hydrogen-terminated silicon (100)-(2×1) with one hydrogen atom at each end of every dimer, band of the Si-C stretch of CH2 bonded to C and Si (mixed with the skeletal bend at Si bonded to C, two Cl and Si; one mode per cell) at the reacting site after the step Si-H* + Si(nPr)Cl3 → Si-Si(nPr)Cl2* + HCl, 1.2 nm² cell | r2SCAN+rVV10 (remark: the product may have lower forms) | wave number (harmonic): 737 cm-1 | harmonic vibrational frequency upon H-to-D isotopic substitution: 662 cm-1
interstitial O2 molecule in a-InGaZnO of composition In:Ga:Zn = 1:2:1 | HSE06 (remark: a learned potential made the glass; not checked against measurements, and a related check on crystals missed) | standard deviation of the transition level ε(0/-2) over void-adjacent sites: 0.19 eV | standard deviation of the transition level ε(0/-1) over void-adjacent sites: 0.28 eV | standard deviation of the transition level ε(-1/-2) over void-adjacent sites: 0.25 eV
NiSi(010) (clean surface, Pnma indexing, b = shortest axis), Cl atom (bonded to Si of the surface) of reacted SiCl4 (split into Cl3Si (on Ni and Si) and Cl (on Si)), coverage 0.89 per nm² | RPBE ΔSCF on r2SCAN+rVV10 geometries (remark: its lab check passed, but had no case like this; the thin slab distorts; the surface is metastable, as it has a lower form; other products may be lower) | Cl 2p3/2 core-electron binding energy (CEBE) from E_F on a scale anchored to one measured line: 198.60 eV
bare monoclinic HfO2(-111), ordered monolayer of the carboxylic acid C12H24O2 (R-COOH → RCOO* + H*, R = undecyl, H* on a surface anion), 4.58 molecules per nm², 2 per cell | rev-vdW-DF2 (remark: this kind of calculation missed its lab check) | ML thickness (top atom of uncoated substrate to top atom of film, leaving out H): 12.8 Å
titanium mononitride in Fm-3m, #225, S diffusing interstitially, at rest S takes a site of N and pushes that atom out | PBEsol on rescaled r2SCAN geometries (remark: not checked against measurements; the small cell strains the interstitial, raising its energy; the small cell strains the saddle, raising its energy) | classical energy barrier to three-dimensional migration (no ZPE): 2.76 eV | energy barrier to diffusion in 3D with zero-point vibrational energy from r2SCAN: 2.74 eV
AlMe2(OiPr) adsorbed on bare Pt(111), coverage 0.94 per nm², intact | r2SCAN+rVV10 (remark: partly dissociated, with a bond stretched by over 18%) | net charge of the adsorbed species by Bader partitioning: 1.19 e | change in work function on adsorption (ΔΦ): -0.85 eV
Tl substituting for Au at the Σ7 (321)[-111] symmetric tilt grain boundary in fcc Au, one Tl atom per 0.32 nm² of boundary, pulled along its normal at 0 K with the lateral lattice held, 44-site bicrystal 5.1 Å across at its narrowest with boundaries 12 Å apart | r2SCAN (remark: a rearranged structure's, as it gave way in part first, so it may depend much on the loading steps) | mean lateral stress (at the highest normal stress, tension positive): 6.9 GPa | shear stress on the boundary plane (at the highest normal stress): 0.3 GPa
ruthenium metal in P63/mmc, #194, [-12-10] step on the (10-10) surface, unreconstructed, terrace ending in a close pair of planes, one layer high, from the vicinal (30-31) surface with terraces 12.7 Å wide, second lowest-energy edge termination in PBEsol, whose least coordinated atom is Ru with 6 neighbours | RPBE on rescaled PBEsol geometries (remark: the same calculation in r2SCAN+rVV10 missed its lab check) | energy to form one repeat length of step edge: 597 meV | step energy per unit length: 218.7 meV/Å
Zr-site Ta in free-standing 1T-ZrS2 single layer | HSE06 (remark: a charge is only barely stable) | thermodynamically stable charge state with the Fermi level at mid-gap: 1 e | maximum stable charge state: 1 e | lower limit of the stable charge-state range: -1 e
loss of H⁻ from MoHCl2 on gas-phase electron attachment to leave neutral MoCl2 | CCSD(T)//ωB97X-D3(BJ) (remark: not checked against measurements) | thermochemical threshold at 0 K: 1.74 eV
Ir(111) surface with a 1/4 ML (2×2) oxygen overlayer in fcc hollow sites, I atom (bonded to Hf, and to 3 Ir of the surface) of intact adsorbed HfI4, coverage 0.98 per nm² | r2SCAN ΔSCF on r2SCAN+rVV10 geometries (remark: not checked against measurements; partly dissociated, with a bond stretched by over 18%; at best metastable, as a reacted form is lower; a bond of the surface opens) | I 3d5/2 core-level shift (CLS) from I bound to Hf in gas-phase HfI4 after conversion to the vacuum scale by adding the adsorbate-free surface's work function: -0.91 eV | I 3d5/2 XPS shift due to initial-state effects, relative to Hf-bound I in HfI4 vapor, after adding the work function of the surface without adsorbate: 1.80 eV | final-state term of ΔBE(I 3d5/2) vs. I bonded to Hf in gas-phase HfI4, after adding the work function Φ of the adsorbate-free surface: -2.71 eV
(0001)-oriented α-Al2O3 with its surface hydroxylated to 15.3 bridging OH per nm², Al atom (in C4H10AlO; bonded to O and C, and to 2 O of the surface) of the adsorbed product of the step O-H* + AlMe2(OiPr) → O-AlMe(OiPr)* + CH4, coverage 0.73 per nm² | HSE06 ΔSCF on r2SCAN+rVV10 geometries (remark: not checked against measurements; the product may have lower forms) | Al 2p3/2 XPS chemical shift with respect to Al bound to O and 2 C in gas-phase dimethylaluminium isopropoxide: -2.09 eV
monolayer of MoS2, one impact of a neutral 25 eV H atom, incident along the normal, aimed at a point 0.1 Å from the highest Mo atom, on a line that passes 1.77 Å from S at the top and 1.80 Å from S at the top, slab at 0 K, depths below the host's highest atom, negative above it | r2SCAN molecular dynamics (remark: one trajectory, not a mean) | slab kinetic energy at 0.1 fs: 0.00 eV | slab kinetic energy at 1 fs: 0.00 eV | slab kinetic energy at 2 fs: 0.00 eV | slab kinetic energy at 2.9 fs: 0.00 eV | slab kinetic energy at 3.8 fs: 0.00 eV | slab kinetic energy at 5 fs: 0.17 eV
amorphous InGaZnO4 of low density (5.24 g/cm³), H atom (neighbours Ga at 1.57 Å (which has 3 O); nearest O at 2.76 and 2.80 Å) at an O vacancy holding one H (charge +1; as H on metal; the missing O was bonded to 2 Ga and 1 Zn; nearest metals Ga at 1.9 Å, Zn at 2.7 Å, Ga at 3.1 Å, Zn at 3.2 Å and Ga at 3.3 Å) | r2SCAN (remark: such values missed their lab check, which had only other elements; a learned potential made the glass) | quadrupolar coupling C_Q(²H): 0.074 MHz | quadrupolar asymmetry parameter η_Q: 0.03
c-boron nitride, Fe_B | HSE06 (remark: this method missed its lab check on levels) | 300 K emission peak width (FWHM) for capture of a VBM hole by the -1 charge state: 0.56 eV
hydroxylated α-cristobalite SiO2(101) with 4.9 single silanols per nm², reaction O-BCl2* + H → O-BCl* + HCl (ligand's removal by a hydrogen atom; following O-H* + BCl3 → O-BCl2* + HCl; the grafted B is bonded to one O of the surface), 1.63 nm² cell | ωB97M-V//r2SCAN+rVV10 (remark: not checked against measurements) | activation barrier relative to the adsorbed state: 1.15 eV | apparent activation energy (TS relative to the separated reactants): 1.16 eV | reverse activation energy from the adsorbed products: 0.69 eV | max(E_j − E_i) over all states i and later states j of the reaction path, including the desorbed state: 1.16 eV
gaseous Ru(EtCp)Me, name: (ethylcyclopentadienyl)(methyl)ruthenium | ωB97M-V without VV10//ωB97X-D3(BJ) (remark: not checked against measurements) | mean static electronic polarizability volume α′: 18.5 Å^3
tantalum disilicide in P6222, #180, randomly distributed Ta_Si substitutional defects, 5.8 per 100 lattice sites, or 9% of the Si sites | r2SCAN on PBEsol geometries | N(E_F): 0.34 states/(eV atom)
Ru in place of one N atom in the top plane of the N-terminated ε-TaN(10-11) surface | rev-vdW-DF2 (remark: this method missed its lab check on pure metals) | substitution energy (Ru taken from solid Ru, N returned to gaseous NH3 minus 3/2 H2): 2.37 eV | seg. energy (ref. like site at depth 4.8 Å, negative favors this site): -4.58 eV
breaking of the Hf-O bond by HF(aq) in hafnium silicate modeled as the cluster Hf(OH)3-OSi(OH)3, 3 further explicit waters, etchant at 1 mol/L, a path on which the metal first binds the new group | r2SCAN-D4/SMD//B3LYP-D4 (remark: this method missed its lab check; the metal has fewer neighbors than in many solids, so may react far more easily than its film; the metal may hold too few waters; ωB97M-V's barriers on metals are below measured ones; forms with a further bridge, which can be much lower, were left out) | Gibbs free energy of activation ΔG‡ at 25 °C for the greatest climb from the reactants or any previously reached minimum: 56.5 kJ/mol | log10 k (Eyring, per bond, k in s⁻¹, 25 °C, 1 M etchant): 2.9
polar orthorhombic (Pca21) Hf0.5Zr0.5O2 with La on 6.25% of the cation sites and F on 3.12% of the anion sites, stress-free, one quasi-random Hf15Zr15La2O62F2 cell, uniform polarization reversal with the polar and spacer layers swapping roles | HSE06 on r2SCAN+rVV10 geometries (remark: the band's highest image may be no saddle; another path to the same state is lower) | calculated bandgap energy (at the transition state): 6.1 eV
CNH* → NH* + C* on Si-terminated NbSi2(10-12) | harmonic transition-state theory on r2SCAN+rVV10//rev-vdW-DF2 (remark: the same calculation in rev-vdW-DF2 missed its lab check on barriers) | log10(k_f/s⁻¹) at 200 °C: -1.1 | log10(k_f/s⁻¹) at 300 °C: 1.5 | log10(k_f/s⁻¹) at 400 °C: 3.3
the gas-phase dissociative electron attachment e⁻ + MoCpMe2 → MoMe2 + Cp⁻ | r2SCAN-D4//ωB97X-D3(BJ) (remark: not checked against measurements; a ground state's spin is unsure) | thermochemical threshold at 0 K: 1.33 eV
non-crystalline Ga-Zn oxide of metal composition Ga:Zn = 5:1, O atom (neighbours Ga at 1.84 Å (which has 4 O), Ga at 1.88 Å (4 O), Ga at 1.90 Å (5 O); 2.46 Å from the defect) at interstitial H (charge -1; as H on metal; nearest metals Ga at 1.6 Å, Ga at 2.1 Å, Ga at 3.0 Å, Ga at 3.1 Å and Zn at 3.3 Å) | r2SCAN ΔSCF (remark: not checked against measurements; a learned potential made the glass; usually not the lowest form at this charge; includes a lasting rearrangement of the glass; without the cell's charged background, about 0.2 eV higher per unit of positive charge) | O 1s core-level binding energy shift relative to the O average in the defect-free film: -0.20 eV